First-principles data

Formula; Case; Theory; Remark; ΔEB(O 1s, initial state) with respect to the pristine-film O average [eV]; Initial-state O 1s core-level binding energy shift relative to the same atom in the defect-free structure [eV]
amorphous InGaZnO4 (cooled at 3 K/ps); "O atom (bonded to 1 In and 2 Ga; 3.63 Å from the defect) at an O vacancy holding one H (charge -1; as H on metal; the missing O was bonded to 2 Ga and 1 Zn; nearest metals Zn at 1.4 Å, Ga at 1.4 Å, Ga at 2.0 Å, Zn at 3.4 Å and Zn at 3.7 Å)"; r2SCAN; "not checked against measurements; a learned potential made the glass; it may ionize in a larger cell; metals trap two of the electrons, and in HSE06 such forms are almost never as stable as charge +1; without the cell's charged background, about 0.2 eV higher per unit of positive charge; with the core hole its sign may differ"; 0.07; -0.04